Calculations on the protolytic cleavage of a ligand from IrCl3 by (CH3)2NNH2 yielding Ir(CH3N(CH3)NH)Cl2 and HCl in the gas phase with PBE0-D3(BJ)//ωB97X-D3(BJ) (remark: the same calculation in ωB97M-V missed its lab check on transition metals' reaction enthalpies; strong spin-orbit coupling is left out) yield a ΔrH(298 K) of -81.6 kJ mol⁻¹.
Calculations on the band of the antisymmetric C-H stretch of CH3 bonded to N (the 3rd highest in wavenumber of 3 such; 6 modes per cell) at the reacting site after the step Si-H* + Hf(NMe2)4 → Si-Hf(NMe2)3* + HNMe2 on 4H-SiC(0001), with one H on each top Si atom (1.0 nm² cell) with r2SCAN+rVV10 (remark: the product may have lower forms) yield a min. harmonic freq. in the band of 2983 cm^-1 and an upper end of the band's harmonic frequency range of 2992 cm^-1.
With RPBE-D3//r2SCAN+rVV10, we obtain for O3 adsorption on fluorinated bixbyite Y2O3(111), F coverage 9.3 nm⁻² (non-dissociative adsorption, θ = 0.52 nm⁻²) (remark: not checked against measurements; the gap nearly closes, so it's sensitive to the cell and method; one of several forms of this termination) an adsorption energy, negative when adsorption is favourable of -0.42 eV.
With PBEsol on HSE06 geometries, we obtain for an In_P center in zinc-blende InP (charge +3, spin 1/2, about Cs symmetry, nucleus: P with 4 In at 2.56 to 2.60 Å, 3.31 Å from the atom with the most spin, mean of 2 alike) (remark: this charge is never the stable one; the isotropic part lacks core polarization; in a test radical the isotropic part was over 25% off the all-electron value) an A_iso(³¹P) of 110 MHz and an anisotropic part of the ³¹P hyperfine tensor, (A∥ − a_iso)/2 of 22.6 MHz.
Calculations on the exit-channel complex of the protolysis Ir(OH)2F4(g) + H2O(g) → Ir(OH)3F3(g) + HF(g) (multiplicity = 4) with PBE0-D3(BJ)//ωB97X-D3(BJ) (remark: not checked against measurements; strong spin-orbit coupling is left out) yield an enthalpy at 298 K with respect to the infinitely separated reactants of -62.3 kJ mol⁻¹.
With PBE0-D3(BJ) on r2SCAN+rVV10 geometries, we obtain for the reaction Ga-O + H2O → Ga-OH + H-O of one molecule with one Ga-O bond in InGaZnO4 in the amorphous state (one representative 1.87 Å bond, the attacked gallium having 5 O neighbours and the leaving O having 1 Ga, 2 Zn and 1 In neighbours at 103°, 106° and 131° from the bond) (remark: a learned potential made the glass; the attacked bond doesn't fully break) a calculated band gap Eg at Γ for the transition structure of 3.31 eV and a calculated Eg(Γ) of the product cell of 3.32 eV.
With HSE06 on r2SCAN geometries, we obtain for a Zn atom (neighbours O at 1.94, 1.95 and 1.97 Å; H at 1.79 Å; nearest metal Zn at 3.04 Å; 1.79 Å from the defect) at an O vacancy holding one H (charge 0; as H on metal; the missing O was bonded to 1 Ga and 3 Zn; nearest metals Zn at 1.6 Å, Ga at 1.9 Å, Zn at 2.3 Å, Zn at 2.3 Å and Ga at 3.2 Å) in amorphous Ga-Zn oxide (Ga:Zn = 1:5) (remark: a learned potential made the glass; it may ionize in a larger cell; this form is never the stable one in HSE06) a s-orbital spin population in the atom's PAW sphere of 0.008 electrons, an on-site p spin magnetisation within the PAW radius of 0.014 electrons and an atomic d spin population ρd within the PAW radius of 0.008 electrons.
Calculations on the reaction Co(CO)4* → Co(CO)3* + CO* on the Al/Co termination of CoAl(110) precovered by CH3CH(CH2)CH3 at 2.2 per nm² (A = 0.91 nm²) with harmonic transition-state theory on r2SCAN+rVV10//rev-vdW-DF2 (remark: the same calculation in rev-vdW-DF2 missed its lab check on clean surfaces' barriers; it may split as it lands; the slab's lower magnetic state isn't used; may be too fast, as any rise to the separated fragments isn't counted) yield a log10 of the forward rate constant in s⁻¹ at 200 °C of 12.6, a log10 of the forward rate constant in s⁻¹ at 300 °C of 12.6 and a log10 of the forward rate constant in s⁻¹ at 400 °C of 12.6.
Calculations on an In atom (bonded to 6 O; 3.74 Å from the defect) at interstitial H (charge -1; as a hydroxyl; nearest metals In at 2.6 Å, Zn at 2.6 Å, Zn at 2.6 Å, In at 2.7 Å and In at 2.8 Å) in amorphous In-Ga-Zn oxide (In:Ga:Zn = 2:1:2) with r2SCAN (remark: such values missed their lab check, which had only other elements; a learned potential made the glass; it may ionize in a larger cell; metals trap two of the electrons, and in HSE06 such forms are almost never as stable as charge +1) yield a ¹¹⁵In quadrupole coupling C_Q (eQV_zz/h) of -113 MHz and an asymmetry parameter of the nuclear quadrupole interaction of 0.19.
With PBEsol, we obtain for the band of the symmetric C-H stretch of CH3 bonded to Si (3 modes per cell) at the reacting site after the step S-H* + SiMe3(NMe2) → S-SiMe3* + HNMe2 on (SH + H)/Ge(100)-(2×1) with one pair on every dimer and all pairs oriented alike along the row (simulation cell of 1.3 nm²) (remark: the product may have lower forms) an ω_harm (intensity-weighted mean) of 2944 cm^-1.
Calculations on a surface Hf atom (bonded to 5 O and N, and to Cl of the adsorbate; 1.3 Å below the adsorbate-free surface's top heavy atom; one of 2 alike) beside intact adsorbed HfCl4 on aminated m-HfO2(001) with 3.8 bridging NH2/nm² and 3.8 bridging OH/nm² (at a coverage of 0.95/nm²) with PBEsol ΔSCF on r2SCAN+rVV10 geometries (remark: its lab check passed, but had no case like this; the surface is metastable, as it has a lower form; less sure for a transition metal in a compound) yield a hafnium 4f7/2 core-electron binding energy shift (ΔCEBE) from the same level in the substrate of -0.22 eV.
With HSE06, we obtain for V_O defect in the interface region of a-HfO2 on a-Al2O3 (d = 3.0 Å from interface 1 into a-HfO2, local coordination 3 × Hf) (remark: one site in one model; this method missed its lab check) an A_iso(177Hf) of the atom with the highest spin population, q = +1 of 125.3 MHz.
With RPBE on r2SCAN geometries, we obtain for Sc diffusing by the vacancy mechanism in Cu (Fm-3m) (occupying the Cu lattice site, associated with a missing Cu atom) (remark: the same calculation in r2SCAN missed its lab check on differences between solutes) an intrinsic diffusion activation energy (equilibrium vacancies) of 1.36 eV and an activation energy of diffusion at a fixed vacancy concentration of 0.39 eV.
With r2SCAN+rVV10, we obtain for the band of the antisymmetric Si-C stretch of CH3 bonded to Si (mixed with the rock of CH3 bonded to Si; skeletal bend at Si bonded to two C, N and O; the higher in wavenumber of 2 such; one mode per cell) at the reacting site after the step SiMe2(NMe2)2 → SiMe2(NMe2)* + NMe2* on α-Al2O3(0001) surface without adsorbates (simulation cell of 1.4 nm²) (remark: not checked against measurements; other bonds also changed, which the equation doesn't show; the product may have lower forms) a per-cell infrared absorption intensity for light polarized normal to the surface of 4.3 km/mol.
With HSE06 ΔSCF on r2SCAN+rVV10 geometries, we obtain for an Al atom (bonded to 2 C and Cl, and to N of the surface) of intact adsorbed AlMe2Cl on amorphous Si3N4 surface with F and NH densities of 4.3 and 4.3 nm⁻², respectively (at a coverage of 0.86/nm²) (remark: not checked against measurements; one small patch, and a learned potential made the glass; the surface is metastable, as it has a lower form) an Al 2p3/2 core-level shift with respect to Al bound to 2 C and Cl in gaseous dimethylaluminum chloride of -2.70 eV.
With r2SCAN+rVV10, we obtain for an O vacancy with added 2 F near the interface of amorphous Al2O3 on SnO(001) (1.1 Å into the amorphous Al2O3 from interface 1) (remark: one site in one model; not checked against measurements) a total energy gain from adding 2 free F atoms, charge state 0 throughout of 12.99 eV, a binding energy vs. 2 free F atoms (bound if > 0), Fermi energy at the valence-band maximum of SnO of 12.99 eV, an Eb(2 F), free-atom reference, positive if bound, EF = E_VBM + Eg/2 of SnO of 12.99 eV and a binding energy w.r.t. 2 gas-phase F atoms (positive when bound), Fermi level at the conduction band edge of SnO of 12.99 eV.
With r2SCAN on HSE06 geometries, we obtain for a Ca_Sn center in rutile SnO2 (P42/mnm) (charge +1, spin 3/2, about Cs symmetry, nucleus: Ca with 6 O at 2.16 to 2.36 Å, part of the defect, 2.29 Å from the atom with the most spin) (remark: the ground state is unsure; the isotropic part lacks core polarization) an A_iso(⁴³Ca) of 3.05 MHz and an anisotropic ⁴³Ca hyperfine constant b (A∥ = a + 2b) of -0.07 MHz.
Calculations on the (S_O + Ga_Si) complex in α-quartz SiO2 (P3221) (charge +2, spin 1/2, about C1 symmetry, nucleus: O with 1 Si at 1.62 Å and 1 Ga at 1.75 Å, 2.78 Å from the atom with the most spin) with r2SCAN on HSE06 geometries (remark: in a test radical the isotropic part was over 25% off the all-electron value) yield a ¹⁷O isotropic hyperfine coupling constant of -22.8 MHz and an anisotropic ¹⁷O hyperfine coupling constant b (A∥ = a + 2b) of -7.52 MHz.
Calculations on a Si atom (bonded to 4 I, and to Si of the surface) of intact adsorbed SiI4 on Si-terminated bare CoSi2(111) surface (outermost trilayer Si-Co-Si) (at a coverage of 0.91/nm²) with r2SCAN ΔSCF on r2SCAN+rVV10 geometries (remark: its lab check passed, but had no case like this; at best metastable, as a reacted form is lower) yield a Si 2p3/2 BE (vs. EF, one-point calibration to experiment) of 100.87 eV, a silicon 2p3/2 core-electron binding energy shift (ΔCEBE) from the same level in the substrate of 1.48 eV, a Si 2p3/2 BE shift from the substrate line (initial-state part only) of 1.71 eV and a Si 2p3/2 XPS shift due to final-state effects, measured from the substrate's own peak of -0.23 eV.
Calculations on the reaction TaH(NH3)Cp2* → Ta(NH3)Cp2* + H* on N-terminated ε-TaN(10-11) with harmonic transition-state theory on RPBE//rev-vdW-DF2 (remark: the barrier may be far too high, as the path may not begin at the reactant's lowest pose) yield a log10 of the reverse rate constant in s⁻¹ at 300 °C, per site at unit coverages of 4.1.
Calculations on an O atom (bonded to 3 In and 1 Zn; 2.42 Å from the defect) at an O vacancy holding two H (charge +2; as one H on metal and a hydroxyl; the missing O was bonded to 3 In; nearest metals In at 1.9 Å, In at 2.2 Å, In at 2.7 Å, In at 3.1 Å and In at 3.3 Å) in amorphous indium-zinc oxide (5:1 In:Zn) with LAK on r2SCAN geometries (remark: such values missed their lab check; a learned potential made the glass) yield a NQCC C_Q for ¹⁷O of 3.41 MHz.
With rev-vdW-DF2, we obtain for RhCl(PF3)2 on the (211) surface of rhodium precovered with 11.2 boron atoms per nm² (A = 1.78 nm²) (remark: the surface itself rearranges; a bond is so stretched that an adsorbate may be little more than its pieces; it may split as it lands) a closest Rh(ads)–B(surf) contact of 2.03 Å, a shortest adsorbate-surface Rh-Rh bond length of 2.69 Å, a closest Cl(ads)–Rh(surf) contact of 2.47 Å, a closest P(ads)–Rh(surf) contact of 2.20 Å, a r(Rh–Cl) within the adsorbate of 2.48 Å and a r(Rh–P) within the adsorbate of 2.17 Å.
Calculations on gaseous NiCl2(tmeda)⁺ (quartet, cation of: dichloro(tetramethylethylenediamine)nickel) with PBE0-D3(BJ)//ωB97X-D3(BJ) (remark: a ground state's spin is unsure) yield a doublet–quartet electronic energy gap (ED − EQ) of 0.20 eV.
With PBEsol + defect scattering theory, we obtain for Ar on Ru's site near Ru on Al's site in RuAl (Pm-3m) (remark: not checked against measurements; it's magnetic in only some functionals) a dρ_0/dc (c → 0) of 17.0 μΩ cm per at.%.
With HSE06 ΔSCF, we obtain for a Si atom (bonded to 3 O at 1.59 Å and 1 H at 1.64 Å; bonded to the added H; 5.7 Å into the amorphous SiO2 from the interface) at an O vacancy with added H (charge +1; 5.7 Å into the amorphous SiO2 from the interface) in a stack of bilayer model 2 of a-SiO2 on top of a-InGaZnO4 (remark: atoms' shifts narrowly missed their lab check; one small model of the interface; the frozen core made Si's shifts 12% too large in test molecules) a XPS binding-energy shift of Si 2p from the same atom's defect-free value of 1.57 eV.
Calculations on F on O's site next to a vacancy of Mg in MgO (Fm-3m) (charge 0, spin 1/2, about C4v symmetry, nucleus: Mg with 6 O at 2.04 to 2.15 Å, 2.15 Å from the atom with the most spin, mean of 4 alike) with HSE06 (remark: HSE06, which gave the structure, may spread the hole too far; the isotropic part lacks core polarization) yield a smallest-magnitude principal value of the ²⁵Mg hyperfine tensor of 1.65 MHz, a ²⁵Mg principal hyperfine coupling constant of intermediate magnitude of 2.33 MHz and a ²⁵Mg principal hyperfine coupling constant of largest magnitude of 2.38 MHz.
With TASK, we obtain for an O interstitial near the Al2O3/Al0.25Ga0.75N(0001) interface (0.9 Å into the amorphous Al2O3 from interface 1, the Ga face, (0001), of Al0.25Ga0.75N against Al2O3, bonded to 3 Al at charge +1, bonded to 3 Al at charge -2) (remark: one site in one model; the glass itself may hold the carrier; the defect moves or rebonds away from this site; its depth differs with its charge; the same calculation in HSE06 missed its lab check) a +1/0 CTL relative to the Al0.25Ga0.75N VBM of 0.14 eV.
Calculations on an O atom (bonded to 3 In and 1 Zn; 2.53 Å from the defect) at an O vacancy (charge +2; the missing O was bonded to 4 In; nearest metals In at 2.1 Å, In at 2.2 Å, In at 2.5 Å, In at 2.6 Å and Zn at 3.4 Å) in amorphous In-Ga-Zn-O (In:Ga:Zn = 10:1:1) with r2SCAN (remark: such values missed their lab check; a learned potential made the glass) yield a NQCC C_Q for ¹⁷O of -3.18 MHz and an asymmetry parameter of the nuclear quadrupole interaction of 0.52.
With HSE06, we obtain for the oxygen vacancy with added NH near the interface of monoclinic HfO2(001) on amorphous SiO2 (interface 1, 0.7 Å deep in the monoclinic HfO2) (remark: one site in one model; this method missed its lab check) an A_iso(29Si) of the atom with the highest spin population, q = -1 of -1197.0 MHz.
Calculations on the short-circuited Ir(110)/Pca2_1-HfO2(001)/Ir(110) heterostructure (8 cation planes thick, fcc Ir strained to fit the film, abrupt single-domain model, polarization counted from cubic fluorite, polarized from bottom to top, with one O moved from the film's outermost layer into the electrode at the bottom interface, one per 79 Å², neutral cell) with PBEsol with a finer k-mesh on r2SCAN+rVV10 geometries (remark: the same calculation in r2SCAN+rVV10 missed its lab check) yield an energy to remove that O from the film and insert it into the electrode of 4.66 eV.
Calculations on the (N_O + N_O) complex in ordered Hf0.5Zr0.5O2 (Pc) (ordered alloy, ground-state structure in each charge state) with HSE06 (remark: the supercell may bias an open shell's anisotropy; not checked against measurements) yield a dΔE_f/dε for (001) in-plane biaxial strain (positive in tension), q = +3, εF = 0 at the VBM of -266 meV/% and a formation energy change per unit tensile strain under [100] uniaxial stress, q = +3, EF at the valence band maximum of -145 meV/%.
Calculations on CH3CH2OH on Ru(0001) precovered with C10H14 (p-cymene) at 0.6 per nm² (1.59 nm² cell, cymene: p-cymene) with r2SCAN+rVV10//rev-vdW-DF2 (remark: the same calculation in rev-vdW-DF2 missed its lab check on clean surfaces) yield a surface binding energy of the adsorbate, Eb (negative if bound) of -0.90 eV.